{"compound": "wurtzite-phase Al0.67Sc0.33N(0001) layer between two molybdenum (110) contacts held at the same potential", "system": "8 cation planes thick, ordered alloy with zigzag chains of the rarer cation, bcc Mo strained to fit the film, abrupt single-domain model, with 2/3 N added for each outermost cation at its top interface, polarized toward the top interface", "method": "RPBE on r2SCAN+rVV10 geometries", "remark": "not checked against measurements", "n-type Schottky barrier shift at the top interface with respect to the stoichiometric case [eV]": 0.19}
{"compound": "Rh(CO)2 + CO dissociation channel of the isolated Rh(CO)3 molecule", "method": "PBE0-D3(BJ)//ωB97X-D3(BJ)", "remark": "not checked against measurements", "bond dissociation energy at 0 K [eV]": 1.46}
{"compound": "aqueous conversion of [Sr(C2H4NO2)(H2O)7]⁺ (dodecahedral, singlet, ligand bound by 1 carboxyl O) to [Sr(C2H4NO2)(H2O)5]⁺ (pentagonal bipyramidal, singlet, ligand bound by 1 amine N and 1 carboxyl O)", "system": "balanced by liquid water; ligand, in any protonation state: glycinate", "method": "LC-ωPBE-D3(BJ)/SMD//B3LYP-D4 with no outer waters", "remark": "not checked against measurements", "standard Gibbs free energy change at 25 °C [kJ mol⁻¹]": -4.9}
{"compound": "slab model of the orthorhombic Pca21 Hf0.5Zr0.5O2 (111) surface (free-standing, 5 cation layers)", "system": "polarization along the c axis, alternating Hf/Zr layers, coverage of 1 H2O per 45 Å² on each surface", "method": "PBEsol on r2SCAN+rVV10 geometries", "remark": "not checked against measurements; includes the effect of the field from its faces' net charge", "slab energy in excess of the bulk crystal and free H2O at 0 K, divided by the total area of both surfaces [J/m²]": 0.790, "energy above the monoclinic bulk (space group P21/c), with H2O referenced to the free molecule at 0 K [meV per cation]": 279.1}
{"compound": "ZrSi", "space_group": "Cmcm", "system": "missing Si atom", "method": "r2SCAN + defect scattering theory", "remark": "not checked against measurements; may not be converged with the cell's size", "Tr(Δρ0)/(3c) (c → 0) [μΩ cm per at.%]": 36.6, "dilute-limit defect resistivity per at.% for current along a [μΩ cm per at.%]": 42.7, "b-axis residual resistivity per atomic percent in the dilute limit [μΩ cm per at.%]": 34.4, "dilute-limit defect resistivity per at.% for current along c [μΩ cm per at.%]": 32.8}
{"compound": "clean Ru(0001)", "system": "reaction RuCpEt(CO)2 → C9H9O2Ru* + H* (by C-H scission; RuCpEt(CO)2 = dicarbonyl(cyclopentadienyl)(ethyl)ruthenium) at a full inhibitor layer of aniline (bound by aniline → C6H6N* + ½ H2; 1.9 per nm²), at a gas pressure of 10 Pa, in a 1.57 nm² simulation cell", "method": "transition-state theory on optB88-vdW//r2SCAN+rVV10", "remark": "not checked against measurements; a higher saddle may lie on the way; an unconfirmed saddle; with estimated vibrations", "activation energy of the reaction from the adsorbed state, from the local Arrhenius slope at 250 °C [eV]": 0.51, "common logarithm of the forward reaction rate coefficient (per second, from the adsorbed state) at 250 °C": 8.1, "base-10 logarithm of the reverse rate coefficient in s⁻¹ at 250 °C": 7.1, "log10 of the reactive sticking coefficient at 250 °C": 0.0}
{"compound": "Si3N4", "space_group": "P63/m", "system": "β-Si3N4-type structure, in compression along [2-1-10], other stresses relaxed", "method": "r2SCAN", "stored elastic energy at 0.8% strain in compression [meV per atom]": 0.7, "stored elastic energy at 2% strain in compression [meV per atom]": 4.5, "stored elastic energy at 4% strain in compression [meV per atom]": 17.8, "stored elastic energy at 6% strain in compression [meV per atom]": 39.6, "stored elastic energy at 8% strain in compression [meV per atom]": 69.5, "stored elastic energy at 10% strain in compression [meV per atom]": 107.0}
{"compound": "methylated amorphous SiO2 with 2.8 × 10¹⁴ Si-CH3/cm² and 1.4 × 10¹⁴ OH/cm² (SiOCH model)", "system": "reaction OH* + AcOH → OAc* + H2O (AcOH = acetic acid), at a gas pressure of 10 Pa, in a 1.45 nm² simulation cell", "method": "transition-state theory on r2SCAN+rVV10", "remark": "this method missed its lab check on sticking probabilities; a lower, reacted state exists; one patch of a glass that a learned potential made; the slab may have a lower form", "activation energy of the reaction from the adsorbed state, from the local Arrhenius slope at 250 °C [eV]": 0.74, "log10(A / s⁻¹) for the reaction from the adsorbed state at 250 °C": 11.6, "common logarithm of the forward reaction rate coefficient (per second, from the adsorbed state) at 250 °C": 4.5, "base-10 logarithm of the reverse rate coefficient in s⁻¹ at 250 °C": 8.6, "log10 of the reactive sticking coefficient at 250 °C": -5.4}
{"compound": "wurtzite-type AlN with zinc substituted on 8.33% and tin on 8.33% of the cation sites", "system": "cell and ions relaxed to zero stress, single Al40Zn4Sn4N48 SQS cell", "method": "r2SCAN+rVV10", "static dielectric constant perpendicular to c at fixed strain": 8.44, "low-frequency dielectric constant for E ∥ c, clamped cell": 10.26}
{"compound": "4H-SiC", "space_group": "P63mc", "system": "Ge dopant on a C site, 4H polytype, C(h) site, q = +1, 1 unpaired electron, no phonon-carrier scattering, defect concentration 1×10²⁰ cm⁻³, directionally averaged", "method": "r2SCAN + T-matrix and Boltzmann transport", "remark": "this method missed its lab check on dopants that give free carriers; leaves out scattering by the defect's spin or reorientation; rough, as its electronic state depends on the k-points", "κL (300 K, defect mass perturbation only) [W/m·K]": 201}
{"compound": "amorphous Al2O3 with 7.2 OH per nm²", "system": "reaction C3H9Si* + H2 → C3H10Si + H* at a full inhibitor layer of (dimethylamino)trimethylsilane (bound by SiMe3(NMe2) + H* → SiC3H9* + C2H7N; 2.7 per nm²), 1.11 nm² cell", "method": "rev-vdW-DF2//r2SCAN+rVV10", "remark": "r2SCAN+rVV10 missed its lab check on layers' densities and losses; one patch of a glass that a learned potential made; the slab has a lower form", "activation barrier from the adsorbed state [eV]": 2.38, "apparent barrier (transition state vs. separated reactants) [eV]": 2.26, "final-state energy with products adsorbed, relative to reactants at infinite separation [eV]": 1.06, "overall energy change of reaction from isolated reactants to isolated products [eV]": 1.51, "E(separated products) − E(separated reactants), with the surface annealed [eV]": 1.34, "ΔE_des (gaseous product) [eV]": 0.45}
{"compound": "a-InZnO (In:Zn = 1:1)", "system": "O atom (bonded to 1 In and 3 Zn; 3.57 Å from the defect) at interstitial H (charge -1; as H on metal; nearest metals In at 1.8 Å, Zn at 1.9 Å, In at 2.5 Å, In at 2.8 Å and Zn at 2.8 Å)", "method": "r2SCAN", "remark": "such values missed their lab check; a learned potential made the glass; usually not the lowest form at this charge", "¹⁷O NMR quadrupolar coupling parameter C_Q [MHz]": -2.35, "asymmetry ηQ of the quadrupole coupling tensor": 0.38}